Task: estimate the r2SCAN + spin-orbit coupling result for orthorhombic Sr3In4Pb (Cmcm) (r2SCAN-optimized geometry with lattice parameters a < b < c).
Answer: ballistic conductance per area (across the (001) plane) 0.0607 ×10¹⁵ S/m², ballistic conductance per area (across the (100) plane) 0.118 ×10¹⁵ S/m², ballistic conductance per area (across the (010) plane) 0.0880 ×10¹⁵ S/m², ballistic conductance per area (across the (110) plane) 0.115 ×10¹⁵ S/m², ballistic conductance per area (across the (101) plane) 0.115 ×10¹⁵ S/m² and ballistic conductance per area (across the (011) plane) 0.0813 ×10¹⁵ S/m²

Q: What does DFT (PBEsol) give for tetragonal CoIn3 (P42/mnm) (r²SCAN geometry)?
A: The ballistic conductance per area (across the (001) plane) is 0.206 ×10¹⁵ S/m², the ballistic conductance per area (across the (100) plane) is 0.176 ×10¹⁵ S/m², the ballistic conductance per area (across the (110) plane) is 0.167 ×10¹⁵ S/m², the ballistic conductance per area (across the (101) plane) is 0.184 ×10¹⁵ S/m² and the ballistic conductance per area (across the (111) plane) is 0.181 ×10¹⁵ S/m².

Task: estimate the LAK result for orthorhombic CaZn2 (Imma) (r2SCAN-optimized geometry with lattice parameters a < b < c).
Answer: ballistic conductance per area (across the (111) plane) 0.505 ×10¹⁵ S/m²

Task: estimate the hybrid DFT (HSE06) result for orthorhombic Pt5Ga3 (Cmmm) (geometry optimized at the r²SCAN level, axis convention c < a < b) (remark: the lattice has imaginary phonons at 295 K in one or more functionals).
Answer: ballistic conductance per area (across the (001) plane) 0.536 ×10¹⁵ S/m², ballistic conductance per area (across the (100) plane) 0.651 ×10¹⁵ S/m², ballistic conductance per area (across the (010) plane) 0.319 ×10¹⁵ S/m², ballistic conductance per area (across the (110) plane) 0.528 ×10¹⁵ S/m², ballistic conductance per area (across the (101) plane) 0.552 ×10¹⁵ S/m² and ballistic conductance per area (across the (011) plane) 0.508 ×10¹⁵ S/m²

Q: What does hybrid DFT (HSE06) give for NiTe (R-3m) (r2SCAN structure) (remark: without dispersion, so weakly bound layers or chains may lie too far apart)?
A: The ballistic conductance per area (across the (0001) plane) is 0.500 ×10¹⁵ S/m², the ballistic conductance per area (across the (10-10) plane) is 0.695 ×10¹⁵ S/m², the ballistic conductance per area (across the (11-20) plane) is 0.682 ×10¹⁵ S/m² and the ballistic conductance per area (across the (10-11) plane) is 0.687 ×10¹⁵ S/m².

Q: What does hybrid DFT (HSE06) give for ZrMo2 Laves phase (r²SCAN geometry)?
A: The ballistic conductance per area (across the (001) plane) is 0.576 ×10¹⁵ S/m², the ballistic conductance per area (across the (110) plane) is 0.583 ×10¹⁵ S/m² and the ballistic conductance per area (across the (111) plane) is 0.571 ×10¹⁵ S/m².

Task: estimate the LAK result for orthorhombic W2NiB2 (Immm) (r2SCAN-optimized geometry with lattice parameters a < b < c).
Answer: ballistic conductance per area (across the (001) plane) 0.420 ×10¹⁵ S/m², ballistic conductance per area (across the (100) plane) 0.415 ×10¹⁵ S/m², ballistic conductance per area (across the (010) plane) 0.416 ×10¹⁵ S/m², ballistic conductance per area (across the (110) plane) 0.423 ×10¹⁵ S/m², ballistic conductance per area (across the (101) plane) 0.416 ×10¹⁵ S/m² and ballistic conductance per area (across the (011) plane) 0.415 ×10¹⁵ S/m²

Q: What does LAK give for hexagonal LaMgCu2 (P63/mmc) (r²SCAN geometry)?
A: The ballistic conductance per area (across the (0001) plane) is 0.359 ×10¹⁵ S/m², the ballistic conductance per area (across the (10-10) plane) is 0.640 ×10¹⁵ S/m², the ballistic conductance per area (across the (11-20) plane) is 0.645 ×10¹⁵ S/m² and the ballistic conductance per area (across the (10-11) plane) is 0.615 ×10¹⁵ S/m².

Task: estimate the RPBE result for D022 Al3Hf (D0_22 structure) (remark: not checked against measurements).
Answer: ballistic conductance per area (across the (001) plane) 0.461 ×10¹⁵ S/m², ballistic conductance per area (across the (100) plane) 0.511 ×10¹⁵ S/m², ballistic conductance per area (across the (110) plane) 0.455 ×10¹⁵ S/m², ballistic conductance per area (across the (101) plane) 0.505 ×10¹⁵ S/m², ballistic conductance per area (across the (111) plane) 0.463 ×10¹⁵ S/m² and ballistic conductance per area (mean over all planes) 0.483 ×10¹⁵ S/m²

Q: What does DFT (PBEsol) give for LaPt (Cmcm) (remark: not checked against measurements)?
A: The ballistic conductance per area (across the (001) plane) is 0.810 ×10¹⁵ S/m², the ballistic conductance per area (across the (100) plane) is 0.634 ×10¹⁵ S/m², the ballistic conductance per area (across the (010) plane) is 0.548 ×10¹⁵ S/m², the ballistic conductance per area (across the (110) plane) is 0.642 ×10¹⁵ S/m², the ballistic conductance per area (across the (101) plane) is 0.751 ×10¹⁵ S/m² and the ballistic conductance per area (across the (011) plane) is 0.773 ×10¹⁵ S/m².

Task: estimate the DFT (PBEsol) result for hexagonal YCuSi (P63/mmc) (r²SCAN geometry).
Answer: ballistic conductance per area (across the (0001) plane) 0.288 ×10¹⁵ S/m², ballistic conductance per area (across the (10-10) plane) 0.364 ×10¹⁵ S/m², ballistic conductance per area (across the (11-20) plane) 0.370 ×10¹⁵ S/m² and ballistic conductance per area (across the (10-11) plane) 0.357 ×10¹⁵ S/m²

Task: estimate the DFT (PBEsol) result for Mg2Cu3Si (P63/mmc) (r2SCAN structure).
Answer: ballistic conductance per area (across the (0001) plane) 0.658 ×10¹⁵ S/m², ballistic conductance per area (across the (10-10) plane) 0.401 ×10¹⁵ S/m², ballistic conductance per area (across the (11-20) plane) 0.418 ×10¹⁵ S/m² and ballistic conductance per area (across the (10-11) plane) 0.487 ×10¹⁵ S/m²

Task: estimate the DFT (PBEsol) result for hexagonal LaHg3 (P63/mmc) (r²SCAN geometry).
Answer: ballistic conductance per area (across the (0001) plane) 0.490 ×10¹⁵ S/m², ballistic conductance per area (across the (10-10) plane) 0.495 ×10¹⁵ S/m², ballistic conductance per area (across the (11-20) plane) 0.504 ×10¹⁵ S/m² and ballistic conductance per area (across the (10-11) plane) 0.488 ×10¹⁵ S/m²

Q: What does r2SCAN + spin-orbit coupling give for L12 Pt3Sn (Pm-3m) (r2SCAN structure) (remark: the lattice has imaginary phonons at 295 K in one or more functionals)?
A: The ballistic conductance per area (across the (001) plane) is 0.189 ×10¹⁵ S/m², the ballistic conductance per area (across the (110) plane) is 0.204 ×10¹⁵ S/m² and the ballistic conductance per area (across the (111) plane) is 0.207 ×10¹⁵ S/m².

Q: What does hybrid DFT (HSE06) give for orthorhombic Mg2Cu (Fddd) (cell axes in order of increasing length a, b, c) (remark: not checked against measurements)?
A: The ballistic conductance per area (across the (001) plane) is 0.488 ×10¹⁵ S/m², the ballistic conductance per area (across the (100) plane) is 0.597 ×10¹⁵ S/m², the ballistic conductance per area (across the (010) plane) is 0.528 ×10¹⁵ S/m², the ballistic conductance per area (across the (110) plane) is 0.574 ×10¹⁵ S/m², the ballistic conductance per area (across the (101) plane) is 0.592 ×10¹⁵ S/m² and the ballistic conductance per area (across the (011) plane) is 0.514 ×10¹⁵ S/m².

Task: estimate the DFT (r2SCAN) result for tetragonal YPt2Si2 (I4/mmm) (r²SCAN geometry).
Answer: ballistic conductance per area (across the (001) plane) 0.731 ×10¹⁵ S/m², ballistic conductance per area (across the (100) plane) 0.617 ×10¹⁵ S/m², ballistic conductance per area (across the (110) plane) 0.601 ×10¹⁵ S/m², ballistic conductance per area (across the (101) plane) 0.653 ×10¹⁵ S/m² and ballistic conductance per area (across the (111) plane) 0.623 ×10¹⁵ S/m²